First-principles data

When fluorite CdF2 (at 4 gigapascals) is calculated with rSCAN, the hole eff. mass (directional harmonic avg.) is 2.728 m_0.
When a sheet of AlN (+0.8% uniaxial strain along a shortest lattice vector) is calculated with PBEsol, the ⟨dNN⟩ is 1.801 Å, the thickness excluding van der Waals radii is 0.000 Å, the minimum first-shell coordination distance d_min of N is 1.801 Å, the distance from nitrogen to the furthest atom in its first coordination sphere is 1.804 Å and the in-plane strain perpendicular to the loading direction is -0.383 %.